DFT results

[ωB97M-V//r2SCAN+rVV10 with a CCSD(T) cluster correction] amorphous SiO2 with 4.1 OH per nm², etch step (*O)3Si(OH) + HF(g) + HF(g) → (*O)2SiF(OH) + *OH + HF(g) (HF breaking the Si-O back bond, with a second HF as the proton's relay), at a site where one Si atom starts bonded to O at 1.59, O at 1.61, O at 1.64, O at 1.65 Å, 1.45 nm² cell (remark: r2SCAN+rVV10 missed its lab check on barriers; one patch of a glass that a learned potential made; one site of one small amorphous model; the saddle covers only part of the step; the surface is metastable, as it has a lower form): activation energy E_a, referenced to the adsorbed state = 1.27 eV, saddle-point energy relative to the separated reactants = 0.18 eV, backward barrier from the adsorbed product state = 0.59 eV
[PBE0-D3(BJ)//ωB97X-D3(BJ)] gas-phase ion-pair formation e⁻ + IrH(chd) → Ir(chd)⁺ + H⁻ + e⁻, chd: 1,3-cyclohexadiene (remark: not checked against measurements): thermodynamic threshold energy at 0 K = 9.14 eV
[r²SCAN] NbSi₂ [P6₂22], Nb–vacancy pair on the Si sublattice (remark: this method missed its lab check on diffusion in compounds; a lower path may exist): migration barrier in the basal plane = 2.36 eV, basal-plane diffusion activation energy Q, E_f + E_m, stoichiometric composition at 300 °C = 6.75 eV
[PBEsol on HSE06 geometries] α-Al₂O₃ [R3̄c], carbon substitutional on oxygen, charge -1, spin 1/2, about C2 symmetry, nucleus: O with 4 Al at 1.84 to 1.99 Å, 2.79 Å from the atom with the most spin, mean of 2 alike: ¹⁷O hyperfine coupling (A_xx + A_yy + A_zz)/3 = -3.02 MHz, ¹⁷O dipolar hyperfine coupling T (A∥ = a_iso + 2T) = -2.06 MHz, ¹⁷O nuclear quadrupole coupling e²Qq/h = 2.77 MHz, atomic spin population (Voronoi partitioning) = 0.013 electrons
[r²SCAN] non-crystalline In–Ga–Zn oxide with [In]:[Ga]:[Zn] = 4:1:1, Ga atom (with a share of the trapped electrons; neighbours O at 1.94, 1.95, 1.97 and 2.19 Å; nearest metal In at 2.81 Å; 1.69 Å from the defect) at an O vacancy holding one H (charge -1; as H on metal; the missing O was bonded to 3 In and 1 Zn; nearest metals Ga at 1.7 Å, In at 1.7 Å, In at 2.5 Å, In at 2.9 Å and Zn at 3.2 Å) (remark: a learned potential made the glass; metals trap two of the electrons, and in HSE06 such forms are almost never as stable as charge +1): excess s-electron population in the atomic sphere over that of the same atom in the absence of the defect = 0.08
[transition-state theory on optB88-vdW//r2SCAN+rVV10] clean Ru(0001) surface, reaction RuO4 → RuO3* + O* at a full inhibitor layer of butylamine (bound by BuNH2 → C4H10N* + ½ H2; 2.5 per nm²), 1.57 nm² cell, gas at 10 Pa (remark: not checked against measurements; from a constrained structure, not a true saddle; its electronic state is in doubt; the product can fall back, so it assumes a further step that takes 1 s; with estimated vibrations): log10 of the site-normalised net rate (s⁻¹) at 150 °C, parallel reactions not considered = -1.5, log10 of the site-normalised net rate (s⁻¹) at 250 °C, parallel reactions not considered = -1.2, log10 of the site-normalised net rate (s⁻¹) at 350 °C, parallel reactions not considered = -0.9
[HSE06-D3(BJ)//r2SCAN+rVV10] clean β-Si₃N₄(101̄0) surface, etch step *NH + HBr(g) → Br (on 1 Si) + *NH-H (HBr splitting its H-Br bond; once the site has reacted with 1 HBr), 1.32 nm² cell: calculated electronic band gap of the thin slab prior to the step, with surface states included = 2.95 eV, HOMO level of the slab before the etch step (E_vac = 0) = -5.80 eV, position of the slab's lowest empty level prior to reaction, with the vacuum level set to zero = -2.85 eV, calculated HOMO–LUMO gap of the thin slab at the transition state, including surface states = 2.88 eV
[PBE0-D3(BJ)//ωB97X-D3(BJ)] gaseous YCl2(NEtMe), name: dichloro(ethylmethylamido)yttrium (remark: not checked against measurements): ionisation energy (vertical) = 8.31 eV, adiabatic ionization potential with rearrangement of the cation = 7.58 eV, vertical electron affinity = 0.91 eV, adiabatic electron affinity = 1.04 eV, anion vertical electron detachment energy (VEDE) = 1.23 eV
[transition-state theory on PBE0-D3(BJ)] the gas-phase reaction B(OMe)3 + NH3 → B(NH2)(OMe)2 + MeOH (remark: not checked against measurements; the barrier from the reactants' complex may be much higher): common logarithm of the pseudo-unimolecular rate constant in s⁻¹ at 200 °C with the co-reactant at 100 Pa = -8.2, common logarithm of the pseudo-unimolecular rate constant in s⁻¹ at 300 °C with the co-reactant at 100 Pa = -6.3, common logarithm of the pseudo-unimolecular rate constant in s⁻¹ at 400 °C with the co-reactant at 100 Pa = -4.9
[scalar-relativistic r2SCAN] isolated system of one neutral boron atom and one neutral tellurium atom, lowest electronic state found, relative to the separate atoms (remark: not checked against measurements): interaction energy at a separation of 0.45 Å = 773.4 eV, interaction energy at a separation of 0.5 Å = 582.5 eV, interaction energy at a separation of 0.6 Å = 336.8 eV, interaction energy at a separation of 0.7 Å = 201.6 eV, interaction energy at a separation of 0.8 Å = 125.5 eV, interaction energy at a separation of 0.9 Å = 80.85 eV
[PBE0-D3(BJ)] gaseous YCp2Br: molecular dipole moment = 3.76 D, HOMO energy, E_HOMO = -6.63 eV, calculated frontier orbital energy gap = 4.95 eV, E_ZPE = 442.4 kJ/mol, standard-state entropy at 298 K = 448 J/(mol K), harmonic vibrational frequency of the most intense IR band = 802 cm-1
[HSE06 on r2SCAN geometries] low-density a-InGaZnO₄ model with ρ = 5.53 g·cm⁻³, O atom (bonded to 2 Ga and 2 Zn at 1.87 to 2.26 Å), defect-free, quenched sample 5 (remark: such values missed their lab check; a learned potential made the glass): nuclear quadrupole coupling constant C_Q of ¹⁷O = -3.74 MHz
[ωB97X-D3(BJ)] gaseous Ga(NEtMe)2⁺, singlet, cation of: bis(ethylmethylamido)gallium: Hirshfeld charge on Ga = 0.70 e, Hirshfeld charge on each ethylmethylamido ligand = 0.15 e
[HISS] threefold-coordinated As with a dangling bond (bonded to one Al, one Ga and one In) near the interface of Al₂O₃ on As-terminated (001) In₀.₅Ga₀.₅As, 1.1 Å into the In0.5Ga0.5As from interface 1, the upper As-terminated (001) face of In0.5Ga0.5As against Al2O3, total charge -1, reaction: As-H + H in a bond of the channel → bare As + H2 (remark: one path at one site in one model; the bonds that change differ from those named; the H2 is bound to the site; the end is hardly a minimum; not checked against measurements): energy of the final state relative to the neutral dangling bond alone, H2 in the gas and an electron at the conduction edge of In0.5Ga0.5As = 0.35 eV
[PBEsol] Al₂Cu [I4/mcm], vacancy-mediated Al self-diffusion jump, 2.7 Å jump with fractional vector -0.32, -0.32, 0 (remark: not checked against measurements): migration barrier = 0.47 eV
[r2SCAN ΔSCF on r2SCAN+rVV10 geometries] bare CoSi₂(111) slab whose topmost trilayer is Si–Co–Si, C atom (bonded to 3 H and N; one of 8 alike) of intact adsorbed Sn(NMe2)4, coverage 0.91 per nm² (remark: its lab check passed, but had no case like this; partly dissociated, with a bond stretched by over 18%; at best metastable, as a reacted form is lower): binding energy E_b of the carbon 1s level with respect to the Fermi energy after calibration to one experimental line = 285.34 eV